Q: What does PET-OMat-S (machine-learned potential) give for Fe2Pb2MgS5 [#160]?
A: The incompressibility is 61 GPa.

Task: estimate the hybrid DFT (HSE06) result for CsCl3 [#166].
Answer: ΔEf -1.04 eV per atom

Q: What does DFT (r2SCAN) give for Ir6RuZr [#123]?
A: The ΔEf is -0.36 eV per atom.

Task: estimate the HSE06+D3 result for copper aluminum telluride [#6] (at 1 GPa) (remark: doubtful).
Answer: volume 25.2 Å3/atom

Q: What does LDA (VWN) give for Cu3Mg2As [#166]?
A: The DOS within ~0.2 eV of EF is 0.268 states/eV per atom.

Q: What does GAM give for Al3Ga5P5As3 [#156] (on the lattice of In5Al3P5As3)?
A: The computed E_gap is 0.30 eV.

Q: What does DFT (PBEsol) give for Ir2MoTi3 [#65]?
A: The minimum optical phonon frequency ω_min at the Γ point (imaginary modes negative) is 112.2 cm⁻¹.

Q: What does DFT (PBEsol) give for SrHfNb2O8 [C2/m]?
A: The ΔEf is -2.96 eV per atom.

Task: estimate the DFT (r2SCAN) result for Ti2Hf2O [#164].
Answer: theoretical density 9.472 g/cm^3, average nearest-neighbour interatomic distance 2.555 angstrom, length of lattice vector a 3.107 angstrom, unit-cell parameter c 9.829 angstrom and avg. NN distance at the Ti site (12 neighbors) 3.013 angstrom

Q: What does hybrid DFT (HSE06) give for In4NP2Sb [#115]?
A: The minimum optical phonon frequency ω_min at the Γ point (imaginary modes negative) is 40.43 cm⁻¹.

Task: estimate the DFT (PBEsol) result for MgLi2SiSe3S [#1] (remark: doubtful).
Answer: electron effective mass m* 0.52 m₀

Q: What does DFT (PBEsol) give for chalcopyrite CuBSe2 [I-42d] (+1% biaxial strain in the (001) plane)?
A: The minimum optical phonon frequency ω_min at the Γ point (imaginary modes negative) is 73.12 cm⁻¹.

Task: estimate the r2SCAN+rVV10 result for RbTlI2O6 [Pm].
Answer: directionally averaged hole effective mass (harmonic mean) 0.841 m₀

Task: estimate the DFT (PBEsol) result for W2VZr [#123] (remark: without LO-TO splitting).
Answer: highest phonon wavenumber at q = 0 (without LO–TO splitting) 292 cm⁻¹

Task: estimate the PET-OMAD-S (machine-learned potential) result for IrCrTa2 [#123] (-2.4% biaxial strain in the (001) plane).
Answer: minimum optical phonon frequency ω_min at the Γ point (imaginary modes negative) 105.7 cm⁻¹

Task: estimate the DFT (PBEsol) result for PbSi5 [C2/m] (-1.2% biaxial strain in the (001) plane).
Answer: minimum optical phonon frequency ω_min at the Γ point (imaginary modes negative) 33.51 cm⁻¹

Q: What does DFT (r2SCAN) give for RhScTe [#216]?
A: The volume is 20.6 Å3/atom.

Q: What does r2SCAN+D3(BJ) give for tellurium(VI) oxide [#167] (-4.5% biaxial strain in the (11-20) plane)?
A: The energy relative to the unstrained structure is 55.69 meV per atom and the average in-plane stress (σxx + σyy)/2 (tensile > 0) is -18.72 GPa.

Task: estimate the DFT (PBEsol) result for ordered Al0.8Ga0.2N [#71] (-2.4% biaxial strain in the (001) plane) (remark: without LO-TO splitting).
Answer: highest phonon wavenumber at q = 0 (without LO–TO splitting) 792 cm⁻¹

Task: estimate the BEEF-vdW result for β-krypton(II) fluoride (at 2 GPa) (remark: without LO-TO splitting).
Answer: highest phonon wavenumber at q = 0 (without LO–TO splitting) 507 cm⁻¹

Q: What does hybrid DFT (HSE06) give for Ga2NAs [#156] (+1% biaxial strain in the (11-20) plane)?
A: The computed E_gap is 0.00 eV.

Q: What does CAM-B3LYP give for Ga3AgAs2Se2 [#115]?
A: The volume is 24.1 Å3/atom.

Q: What does G0W0+BSE give for Hf3Sr2O8 [#12] (at 4.5 GPa)?
A: The exciton binding energy (lowest direct state) is 0.902 eV, the energy of the first bright exciton is 6.121 eV and the refractive index n at 589 nm with electron-hole interaction is 1.936.

Q: What does MACE-MPA-0 (machine-learned potential) give for MgGaZnTa [#119]?
A: The elastic stiffness coefficient c44 is 70.69 GPa, the VRH Poisson's ratio is 0.267, the longitudinal wave velocity of the polycrystalline aggregate is 4.757 km/s, the polycrystalline transverse sound velocity is 2.680 km/s and the Debye characteristic temperature from elastic data is 347.9 K.

Task: estimate the DFT (r2SCAN) result for Y6SbAs3Se2 [#5] (remark: without LO-TO splitting).
Answer: highest phonon wavenumber at q = 0 (without LO–TO splitting) 216 cm⁻¹

Task: estimate the hybrid DFT (HSE06) result for Rb2Ba2BiSb [P-4m2] (on the lattice of K2Ba2BiSb).
Answer: average nearest-neighbour interatomic distance 3.591 angstrom and avg. NN distance at the Rb site (4 neighbors) 3.597 angstrom

Task: estimate the DFT (r2SCAN) result for ZnCdMg2O4 [#121].
Answer: length of lattice vector a 4.708 angstrom, unit-cell parameter c 9.240 angstrom, theoretical density 4.709 g/cm^3, average nearest-neighbour interatomic distance 2.004 angstrom, shortest bond length from Cd to its first coordination sphere 2.186 angstrom and maximum first-shell bond length around cadmium 2.186 angstrom

Task: estimate the DFT (r2SCAN) result for YTeCl [#129].
Answer: minimum optical phonon frequency ω_min at the Γ point (imaginary modes negative) 77.22 cm⁻¹, isotropic average of the lattice thermal conductivity tensor at 300 K 3.163 W m⁻¹ K⁻¹, 300 K lattice thermal conductivity (LTC) transverse to the c axis 3.618 W m⁻¹ K⁻¹, c-axis lattice thermal conductivity at 300 K 2.254 W m⁻¹ K⁻¹ and mean κ_lat of the monoisotopic crystal at T = 300 K 3.209 W m⁻¹ K⁻¹

Task: estimate the PET-OMat-S (machine-learned potential) result for NaGeCl3 [#161].
Answer: volume 31.5 Å3/atom

Q: What does hybrid DFT (HSE06) give for BaLaPd2P2 [P-3m1] (remark: without LO-TO splitting)?
A: The highest phonon wavenumber at q = 0 (without LO–TO splitting) is 264 cm⁻¹.

Q: What does vdW-DF-cx give for Sc3Ti3Ru2Al4 [I4/mmm] (remark: doubtful: it includes the strain energy of another functional's geometry)?
A: The ΔEf is -0.48 eV per atom.

Task: estimate the SG4 result for Cd6Se3Te2S [#157].
Answer: Γ-point frequency of the computational cell's topmost phonon branch 269.7 cm⁻¹ and energy relative to the composition-weighted average of Cd2SeTe and Cd2SeS in their P3m1 forms -4.036 meV per atom